Simulation summary

r2SCAN gives α-quartz-type gallium orthoarsenate (10-11) a surface energy σ of 0.9 J/m^2.
r²SCAN+U predicts that Mo7CrCa8Ba8F56 (010) (No. 1) has a surface energy σ of 0.6 J/m^2.